First-principles data

| compound | case | functional | remark | ground-state intrinsic atomic orbital (IAO) charge on the oxygen atom [e] |
|---|---|---|---|---|
| a-Al$_2$O$_3$/a-InGaZn$_4$O$_7$ stack | O atom (bonded to 1 H at 0.99 Å and 2 Al at 1.78 to 1.85 Å; bonded to the added H; 2.4 Å into the amorphous Al2O3 from the interface) at an O vacancy with added H (charge +3; 2.6 Å into the amorphous Al2O3 from the interface) in a stack | DFT-HSE06 | one small model of the interface; includes a wider rearrangement of the stack; atoms move off their sites; the passivant doesn't stay bonded at the defect | -0.79 |
| HfO$_2$ layer on the (001) surface of silicon | O atom (bonded to 3 Hf at 2.02 to 2.07 Å; 3.2 Å from the defect's centre; 3.6 Å into the amorphous HfO2 from the interface) at a Si dangling bond (backed by two Si and one O) with added NH2 (charge 0; 0.4 Å into the amorphous HfO2 from the interface) in a stack | DFT-HSE06 | one small model of the interface | -0.73 |
| amorphous Al$_2$O$_3$ on cubic bixbyite In$_2$O$_3$(001) | O atom (bonded to 3 Al at 1.73 to 1.90 Å; 2.2 Å from the defect's centre; 2.4 Å into the amorphous Al2O3 from the interface) at an O vacancy (charge 0; 1.9 Å into the amorphous Al2O3 from the interface) in a stack | DFT-HSE06 | one small model of the interface | -0.89 |
| a-HfO$_2$/a-InGa$_3$Zn$_2$O$_8$ stack | O atom (bonded to 1 Ga at 1.90 Å, 1 Zn at 1.99 Å and 1 Hf at 2.03 Å; 3.1 Å from the defect's centre; 0.2 Å into the amorphous InGa3Zn2O8 from the interface) at a Ga vacancy with added 3 H (charge 0; 2.5 Å into the amorphous InGa3Zn2O8 from the interface) in a stack | DFT-HSE06 | one small model of the interface | -0.95 |
| SiO$_2$ on the (001) surface of Si$_{0.75}$Ge$_{0.25}$ constrained in plane to the silicon lattice | O atom (bonded to 2 Si at 1.62 to 1.68 Å with an angle of 124°; 2.6 Å from the defect's centre; 1.5 Å into the amorphous SiO2 from the interface) at an O vacancy (charge 0; 1.8 Å into the amorphous SiO2 from the interface) in a stack | DFT-HSE06 | one small model of the interface; the alloy is an ordered stand-in | -0.92 |
| HfO$_2$/SiO$_2$ on Si$_{0.75}$Ge$_{0.25}$(001) pseudomorphically strained to Si | O atom (bonded to 2 Si at 1.66 to 1.67 Å with an angle of 166°; 3.3 Å from the defect's centre; 2.8 Å into the amorphous SiO2 from the Si0.75Ge0.25/SiO2 interface at the channel's lower face) at a Si dangling bond (backed by two Ge and one Si) with Sb in place of the Si (charge 0; 0.2 Å into the Si0.75Ge0.25 from the Si0.75Ge0.25/SiO2 interface at the channel's lower face) in a stack | DFT-HSE06 | one small model of the interface; the alloy is an ordered stand-in | -0.89 |
| a-Al$_2$O$_3$/1L-MoS$_2$ heterostructure | O atom (bonded to 2 Al at 1.73 to 1.76 Å with an angle of 116°; 3.5 Å from the defect's centre; 1.7 Å into the amorphous Al2O3 from the interface) at an O dangling bond (backed by two Al) (charge +1; 0.1 Å into the amorphous Al2O3 from the interface) in a stack | HSE06 on HSE06+D3(BJ) geometries | one small model of the interface; includes a wider rearrangement of the stack; atoms move off their sites; the defect has rebonded away from its first site | -0.96 |
| Al$_2$O$_3$ film on a cation-terminated (001) In$_{0.5}$Ga$_{0.5}$As substrate | O atom (bonded to 2 Al at 1.71 to 2.11 Å and 1 Ga at 1.85 Å; 1.5 Å from the defect's centre; 0.9 Å into the amorphous Al2O3 from the interface) at an O vacancy (charge +2; at the interface) in a stack | DFT-HSE06 | one small model of the interface; the alloy is an ordered stand-in | -0.85 |
| a-Al$_2$O$_3$/a-In$_3$GaZn$_2$O$_8$ stack | O atom (bonded to 2 Zn at 1.97 to 2.29 Å and 2 In at 2.14 to 2.21 Å; 2.6 Å from the defect's centre; 3.2 Å into the amorphous In3GaZn2O8 from the interface) at an O vacancy (charge 0; 5.2 Å into the amorphous In3GaZn2O8 from the interface) in a stack | DFT-HSE06 | one small model of the interface | -1.06 |